perovskite NaOsO$_{3}$ was studied in GGA-PBE, where its modulus of elasticity in shear (isotropic) equals 89.8 GPa, its effective isotropic Young modulus Y equals 225 GPa, its orientation-averaged Poisson's ratio equals 0.254, its elastic tensor component C$_{11}$ equals 267 GPa, its elastic tensor component C$_{12}$ equals 70.1 GPa and its elastic tensor component C$_{13}$ equals 134 GPa.
scheelite-type CaMoO$_{4}$ was studied in vdW-DF2, where its modulus of elasticity in shear (isotropic) equals 36.9 GPa, its effective isotropic Young modulus Y equals 95.2 GPa, its orientation-averaged Poisson's ratio equals 0.290, its elastic tensor component C$_{11}$ equals 133 GPa, its elastic tensor component C$_{12}$ equals 52.9 GPa and its elastic tensor component C$_{13}$ equals 48.7 GPa. As measured, it has a shear modulus of 39.84 GPa (293 K, Hill average from single-crystal elastic constants), a Young's modulus of 103 GPa, a Poisson's ratio of 0.291 (293 K, Hill average from single-crystal elastic constants), a C11 of 144.7 GPa (tetragonal, single crystal, 298 K), a C12 of 64.8 GPa (single crystal, 293 K) and a C13 of 44.8 GPa (single crystal, 293 K).
Within r2SCAN+D4, rock-salt RbCl [Fm-3m, No. 225] is found to have a modulus of elasticity in shear (isotropic) of 8.50 GPa, an effective isotropic Young modulus Y of 21.9 GPa, an orientation-averaged Poisson's ratio of 0.290, an elastic tensor component C$_{11}$ of 42.4 GPa, an elastic tensor component C$_{12}$ of 4.9 GPa and an elastic tensor component C$_{13}$ of 4.9 GPa. As measured, RbCl (Fm-3m) has a shear modulus of 7.63 GPa (rock salt, 295 K, Hill average from single-crystal stiffnesses, ultrasonic pulse), a Young's modulus of 19.73 GPa (NaCl structure, polycrystal, 298 K, Voigt-Reuss-Hill average of single-crystal constants, from single-crystal elastic constants), a Poisson's ratio of 0.296 (rock salt, 300 K, Hill average of single-crystal elastic constants, resonance), a C11 of 36.1 GPa (single crystal, 300 K) and a C12 of 6.1 GPa (rock salt, single crystal).
NaCl was studied in optB86b-vdW, where its modulus of elasticity in shear (isotropic) equals 16.5 GPa, its effective isotropic Young modulus Y equals 41.1 GPa, its orientation-averaged Poisson's ratio equals 0.243, its elastic tensor component C$_{11}$ equals 59.1 GPa, its elastic tensor component C$_{12}$ equals 10.5 GPa and its elastic tensor component C$_{13}$ equals 10.5 GPa. Measurements on NaCl (Fm-3m) find a shear modulus of 14.5 GPa (rocksalt), a Young's modulus of 39.98 GPa (single crystal), a Poisson's ratio of 0.248 (isotropic-solid value), a C11 of 49 GPa (rock-salt, 298 K) and a C12 of 12.7 GPa (NaCl type, single crystal).